According to r²SCAN+rVV10, the reaction AlCl3(g) → AlCl2* + Cl* (dissociative adsorption) at the two atoms of one dimer (bare Si and bare Si) on otherwise H-passivated 3C-SiC(001)-2×1 (1.52 nm² slab cell) has a length of the new Al-Si bond in the product of 2.48 Å and a length of the new Cl-Si bond in the product of 2.07 Å.

At the HSE06+rVV10 on r²SCAN+rVV10 geometries level, one Sr atom on suspended single-layer 1T-PtSe$_2$ with a closest-spaced pair of V_Se, one per face (remark: the same calculation in r2SCAN+rVV10 missed its lab check) shows a binding energy (at its deepest site, against the free atom, positive if bound) of 4.92 eV, an energy relative to the free atom (at the transition state for passing through) of -3.39 eV, an energy relative to an adatom on the pristine sheet (at its deepest site) of -2.25 eV and an energy relative to an adatom on the pristine sheet (at the transition state for passing through) of -0.72 eV.

At the r²SCAN+rVV10 level, a top Sr atom (originally bonded to 7 F) carrying 1 TMEDA (TMEDA = tetramethylethylenediamine) on SrF$_2$(111) facet (lateral cell area of 1.29 nm²) shows a Bader charge of the Sr atom of 1.71 e, a total Bader charge of the ligands of 0.02 e, an outward displacement of the Sr atom of 0.08 Å, a length of the Sr atom's shortest bond to the surface of 2.46 Å and a number of the Sr atom's remaining bonds to the surface of 7.

At the DFT-HSE06 level, substitutional tantalum on the hafnium site next to hydrogen in an interstitial position in orthorhombic hafnium oxide [Pca2$_1$] (spin-1/2 center with charge -1 and roughly C1 symmetry) (remark: the electron may be partly the host's own) shows a net spin on all the H atoms of 0.05 electrons, a net spin on all the Hf atoms of 0.06 electrons, a net spin on all the O atoms of 0.22 electrons and a net spin on all the Ta atoms of 0.67 electrons.